First-principles data

Task: estimate the GGA-PBE result for Cu2La (space group P6/mmm) (+0.8% uniaxial strain along [0001]).
Answer: N(E) within ~0.2 eV of EF 0.604 states/eV per atom, Fermi-surface average of vF 5.452 10⁵ m/s, strain energy per atom 0.260 meV atom⁻¹ and stress along the uniaxial loading direction (positive for tension) 0.424 GPa